Calculated properties

TM gives monoclinic ordered W0.5Mo0.5STe (Pm) (remark: doubtful: it includes the strain energy of another functional's geometry) an E_form of -0.6 eV per atom.
HSE gives a neutral Zn vacancy (site 3 of 3) in Mg3CdZn3O7 (Cm) (28-atom cell) a calculated width of the largest electronic gap close to E_F of 1.129 eV, a calculated occupied-unoccupied gap of 0.759 eV, a total magnetic moment per cell of 2 μB and a maximum local spin moment of 0.729 μB.
r²SCAN predicts that the (110) surface of AuAgSb (F-43m) (18.2 Å film) has a calculated bandgap of 0.0 eV.
optB88-vdW gives Pd-site Pt (Pt(Pd)) (site 4 of 4) in tetragonal YTi2Pd9 (P4/mmm) (1 in 18) a density of states N(E) averaged over approximately E_F ± 0.4 eV of 0.335 states/eV per atom.
PET-MAD-S 1.6 (machine-learned potential) gives a neutral Sr monovacancy (V(Sr)) (next to 4 Cu and 10 Sn) in monoclinic Sr3Cu2Sn7 (P2/m) (24-atom cell, from the pure elements) a formation enthalpy of 3.0 eV.
HISS gives tetragonal NiCu3 (P4/mmm) a calculated bandgap of 0.0 eV. When Cu0.75Ni0.25 (alloy, Fm-3m) is measured, the band gap is 0 eV (metallic, no gap).
MACE-MPA-0 (machine-learned potential) predicts that orthorhombic TaRuRh2 (Cmcm) has a V/N of 15 Å³ per atom.
PET-OMat-S (machine-learned potential) predicts that the (110) face of tetragonal Fe5CoNi4 (P4/mmm) (3.5 Å film) has a surface energy σ of 2.4 J m-2.